{"formula": "TiAu9", "sg": "No. 12", "xc": "DFT-PBEsol", "Debye temperature ΘD from the average sound velocity [K]": 186.1}
{"formula": "TiSiC2", "sg": "No. 156", "xc": "DFT-PBEsol", "Debye temperature ΘD from the average sound velocity [K]": 682.9}
{"formula": "AlGe2Sb", "sg": "No. 122", "xc": "PET-OMat-S (machine-learned potential)", "Debye temperature ΘD from the average sound velocity [K]": 291.4}
{"formula": "NbPtGe", "sg": "Pnma", "xc": "DFT-PBEsol", "Debye temperature ΘD from the average sound velocity [K]": 303.6}
{"formula": "HgZnCdSSe2", "sg": "No. 1", "xc": "DFT-PBEsol", "remark": "doubtful: it relaxed to a cell whose proportions differ from the given one's by over 8%", "Debye temperature ΘD from the average sound velocity [K]": 200.8}
{"formula": "Cd4ZnSeTe4", "sg": "I-4m2", "xc": "DFT-PBEsol", "Debye temperature ΘD from the average sound velocity [K]": 174.1}
{"formula": "Ni3Ag6InSb", "sg": "Cm", "xc": "PET-OMat-S (machine-learned potential)", "Debye temperature ΘD from the average sound velocity [K]": 208.8}
{"formula": "PtPd6Au2", "sg": "No. 12", "xc": "DFT-PBEsol", "Debye temperature ΘD from the average sound velocity [K]": 256.9}